Computed values

formula & system & method & remark & E_rxn to the isolated products [eV] & energy change on desorption of the gaseous product [eV] & desorption energy of the gaseous product from its lowest adsorbed form found [eV] \\
\hline
Mo(110) at a terrace loading of 0.9 Cl/nm² & etch step *MoCl2 + *Cl → MoCl3(g) (the Mo is an adatom, and takes Cl from the terrace), lateral cell area of 1.12 nm² & rev-vdW-DF2//r2SCAN+rVV10 & not checked against measurements; other bonds change too; the open-shell product is less sure & 5.96 & 5.34 & 5.25 \\